Formula	Symmetry	System	Functional	Remark	Result
polar orthorhombic hafnium dioxide	Pca21	F_O, at the O site with 3 Hf neighbors (average distance 2.10 Å), spin moment 1 μB in the 0 charge state and 0 μB in the -1 charge state, with the 0 charge state in a metastable structure	DD-r2SCAN + one-dimensional multiphonon theory with HSE06 coupling	one charge is never the lowest (negative U); near or past the s-wave limit, so it only shows fast capture; such values missed their lab check badly, and real capture can be far faster	direct NMP electron capture cross section, 300 K, charge state 0 3.2e-14 cm²
alpha-Al2O3	R-3c	Sb on Al's site, net spin 1 μB at charge -1 and 0 μB at charge -2	DD-r2SCAN + one-dimensional multiphonon theory with HSE06 coupling	such values missed their lab check badly, and real capture can be far faster	direct NMP electron capture cross section, 300 K, charge state -1 9.4e-19 cm²
β-Si3N4	P63/m	interstitial Rh, net spin 1 μB at charge 0 and 0 μB at charge -1	r2SCAN + one-dimensional multiphonon theory with HSE06 coupling	the carrier changes its orbital on the way; from an extrapolated curve; other routes probably dominate; such values missed their lab check badly, and real capture can be far faster	hole-capture cross section of the -1 charge state at 300 K, direct multiphonon process 8.3e-22 cm²
quartz (silicon dioxide)	P3221	Bi_Si, total magnetic moment 0 μB for q = +1 and 1 μB for q = 0	DD-r2SCAN + one-dimensional multiphonon theory with HSE06 coupling	one vibration describes it poorly; such values missed their lab check badly, and real capture can be far faster	hole-capture cross section of the 0 charge state at 300 K, direct multiphonon process 4.2e-22 cm²
elemental silicon	-	Al_i, total magnetic moment 1 μB for q = +2 and 0 μB for q = +1	HSE06 + one-dimensional multiphonon theory	other routes probably dominate; such values missed their lab check badly, and real capture can be far faster	hole-capture cross section of the +1 charge state at 300 K, direct multiphonon process 1.2e-23 cm²; hole-capture cross section of the +1 charge state at 150 K, direct multiphonon process 1.6e-24 cm²; hole-capture cross section of the +1 charge state at 450 K, direct multiphonon process 4.6e-23 cm²; nonradiative hole capture coefficient at 300 K, direct multiphonon emission, for a centre initially in charge state +1 1.8e-16 cm³/s; activation energy of the hole capture cross section near 300 K for charge state +1 0.08 eV
gallium(III) nitride	-	Ge_N, net magnetization 0 μB (q = +5), 1 μB (q = +4), metastable geometry for q = +5	HISS + one-dimensional multiphonon theory with HSE06 coupling	it has rearranged away from the named sites; the same atoms are lower as another defect; one charge is never the lowest (negative U); an unsure charge correction; the repulsion is overstated; such values missed their lab check badly, and real capture can be far faster	hole-capture cross section of the +4 charge state at 300 K, direct multiphonon process 1.7e-24 cm²
aluminium nitride	-	V_Al–Y_Al pair, net magnetization 2 μB (q = +1), 3 μB (q = 0), metastable geometry for q = 0	HSE06 + one-dimensional multiphonon theory	the same atoms are lower as another defect; a lower electronic state was found; from an extrapolated curve; such values missed their lab check badly, and real capture can be far faster	hole-capture cross section of the 0 charge state at 300 K, direct multiphonon process 2e-24 cm²; hole-capture cross section of the 0 charge state at 450 K, direct multiphonon process 1.6e-23 cm²; nonradiative hole capture coefficient at 300 K, direct multiphonon emission, for a centre initially in charge state 0 1.9e-17 cm³/s; activation energy of the hole capture cross section near 300 K for charge state 0 0.11 eV
zincblende SiGe	F-43m	S_Si, ordered compound, not a random alloy, M_tot(q = +1) = 1 μB, M_tot(q = 0) = 0 μB	r2SCAN + one-dimensional multiphonon theory with HSE06 coupling	from an extrapolated curve; other routes probably dominate; such values missed their lab check badly, and real capture can be far faster	direct NMP electron capture cross section, 300 K, charge state +1 2.3e-18 cm²
4H-carborundum	-	W_Si, at the k site of Si, total magnetic moment 1 μ_B for q = +1 and 2 μ_B for q = 0	DD-r2SCAN + one-dimensional multiphonon theory with HSE06 coupling	from an extrapolated curve; other routes probably dominate; such values missed their lab check badly, and real capture can be far faster	hole-capture cross section of the 0 charge state at 300 K, direct multiphonon process 3.9e-24 cm²
indium(III) phosphide	-	V_P, total magnetic moment 0 μB for q = +1 and 1 μB for q = 0	HISS + one-dimensional multiphonon theory with HSE06 coupling	one charge is never the lowest (negative U); other routes probably dominate; such values missed their lab check badly, and real capture can be far faster	direct NMP electron capture cross section, 300 K, charge state +1 1.1e-14 cm²
hafnium zirconate	Pc	Pt_Hf, net magnetization 1 μB (q = -1), 0 μB (q = -2), metastable geometry for q = -2	HSE06 + one-dimensional multiphonon theory	one vibration describes it poorly; such values missed their lab check badly, and real capture can be far faster	direct NMP electron capture cross section, 300 K, charge state -1 3.4e-19 cm²; direct NMP electron capture cross section, 150 K, charge state -1 2.6e-20 cm²; direct NMP electron capture cross section, 450 K, charge state -1 1.9e-18 cm²; nonradiative electron capture coefficient at 300 K, direct multiphonon emission, for a center initially in charge state -1 3e-12 cm³/s; local Arrhenius activation energy of the electron-capture cross-section σn at about 300 K, trap charge -1 before capture 0.11 eV
indium gallium zinc oxide	P2/m	Re_Ga, cation-ordered structure, total magnetic moment 2 μB for q = +2 and 3 μB for q = +1	DD-r2SCAN + one-dimensional multiphonon theory with HSE06 coupling	from an extrapolated curve; other routes probably dominate; such values missed their lab check badly, and real capture can be far faster	direct NMP electron capture cross section, 300 K, charge state +2 8.1e-14 cm²
bixbyite indium sesquioxide	-	V_In, In site, CN = 6 (O), d_avg = 2.19 Å, M = 3 μB (q = +2), 2 μB (q = +1)	r2SCAN + one-dimensional multiphonon theory with HSE06 coupling	the same atoms are lower as another defect; the spin is unsure; one charge would lose its carrier to a band; the host also self-traps holes; the repulsion is overstated; such values missed their lab check badly, and real capture can be far faster	hole-capture cross section of the +1 charge state at 300 K, direct multiphonon process 2.6e-23 cm²
β-gallia	C2/m	Te_O, O site, CN = 3 (Ga), d_avg = 1.91 Å, M = 1 μB (q = +1), 0 μB (q = 0)	r2SCAN + one-dimensional multiphonon theory with HSE06 coupling	one charge is never the lowest (negative U); other routes probably dominate; depends on where the coupling is taken; such values missed their lab check badly, and real capture can be far faster	direct NMP electron capture cross section, 300 K, charge state +1 4.6e-16 cm²